{"compound": "Cs2MnTaS4", "space_group": "No. 70", "method": "r2SCAN+rVV10", "size of the spin moment per manganese atom with spin-orbit interaction included [μ_B]": 3.67, "total ms (with SOC) [μB per formula unit]": 4.00}
{"compound": "Pb2NpS4", "space_group": "No. 55", "method": "r2SCAN+rVV10", "size of the spin moment per neptunium atom with spin-orbit interaction included [μ_B]": 2.78, "total ms (with SOC) [μB per formula unit]": 2.87}
{"compound": "TiWMoMn", "space_group": "No. 216", "method": "DFT-r2SCAN", "size of the spin moment per titanium atom with spin-orbit interaction included [μ_B]": 0.44, "size of the spin moment per tungsten atom with spin-orbit interaction included [μ_B]": 0.34, "size of the spin moment per molybdenum atom with spin-orbit interaction included [μ_B]": 0.20, "size of the spin moment per manganese atom with spin-orbit interaction included [μ_B]": 1.59, "total ms (with SOC) [μB per formula unit]": 0.75}
{"compound": "AcPuO5", "space_group": "No. 71", "method": "r2SCAN+U", "size of the spin moment per plutonium atom with spin-orbit interaction included [μ_B]": 1.06}
{"compound": "NpAuGa", "space_group": "No. 194", "method": "DFT-r2SCAN", "size of the spin moment per neptunium atom with spin-orbit interaction included [μ_B]": 3.65}
{"compound": "AgBiCuF6", "space_group": "No. 15", "method": "DFT-r2SCAN", "size of the spin moment per copper atom with spin-orbit interaction included [μ_B]": 0.75}
{"compound": "MnPt2", "space_group": "No. 141", "method": "DFT-r2SCAN", "size of the spin moment per manganese atom with spin-orbit interaction included [μ_B]": 4.04}
{"compound": "KMnTe2", "space_group": "No. 119", "method": "r2SCAN+rVV10", "size of the spin moment per manganese atom with spin-orbit interaction included [μ_B]": 4.13, "total ms (with SOC) [μB per formula unit]": 4.04}